AM05 run on zinc-blende Sn0.5Ge0.5 finished: N(E) within ~0.2 eV of E_F = 0.042 states/eV per atom
MS-B86bl run on tetragonal ordered Hf0.8Zr0.2Ir (P4/mmm) finished: N(E) within ~0.2 eV of E_F = 0.714 states/eV per atom
DFT-PBEsol run on hexagonal MgHf2B6 (P6/mmm), lattice parameters set to MgNb2B6 values finished: N(E) within ~0.2 eV of E_F = 0.147 states/eV per atom
DFT-r2SCAN run on NpOs2Si2 (I4/mmm) finished: N(E) within ~0.2 eV of E_F = 0.540 states/eV per atom, spin polarization around the Fermi energy = 13.80 %, maximum local spin moment = 3.574 μ_B
rev-vdW-DF2 run on monoclinic SnZrSe2Te2 (Cm), -2.4% biaxial strain parallel to (100) finished: N(E) within ~0.2 eV of E_F = 0.293 states/eV per atom, E_strain = 9.827 meV/atom, average in-plane stress (σ_xx + σ_yy)/2 (tensile > 0) = -2.288 GPa
DFT-HSE06 run on CaCoAgSi2 (I-4m2), on the lattice of CaCoCuSi2 finished: N(E) within ~0.2 eV of E_F = 0.286 states/eV per atom, spin polarization around the Fermi energy = -14.50 %, isotropic shear modulus μ (Hill approximation) = 75.29 GPa, Hill-averaged Young's modulus = 192.6 GPa, elastic stiffness c11 = 238.2 GPa, elastic stiffness c12 = 78.89 GPa
SCAN run on orthorhombic Si4CSn3 (Pmm2), biaxially strained by +2% in the (001) plane, cell otherwise fixed finished: N(E) within ~0.2 eV of E_F = 0.108 states/eV per atom
BEEF-vdW run on GeSiC (Ima2), at 4.5 GPa finished: N(E) within ~0.2 eV of E_F = 0.382 states/eV per atom